First-principles data

Within SCAN, Ni3Mg2As (R-3m, no. 166) (remark: doubtful: it includes the strain energy of another functional's geometry) is found to have a formation energy from the elements of -0.4 eV atom⁻¹.